Simulation summary

Crystal, Space group, System, Theory, Result
Cs₂PoCl₂Br₄, I4/mmm, "(101)-oriented surface, 12.5 Å film", HSE06, valence band maximum below the vacuum level 6.92 eV
Ni5Al2Ge, C2/m, -, r²SCAN, cell length a 5.248 Å; cell parameter along the b axis 5.249 Å; lattice constant c 7.137 Å
TlCr₅Se₈, P1̄, "Ti_Cr (site 1 of 3), 1 in 10", MACE-MPA-0 (machine-learned potential), substitution energy E_sub -1.66 eV
AuCu2Sn3, P-3m1, "neutral O interstitial, 36-atom cell", HSE06, "near-Fermi-level density of states (DOS, window half-width ≈ 0.4 eV) 0.289 states/eV per atom"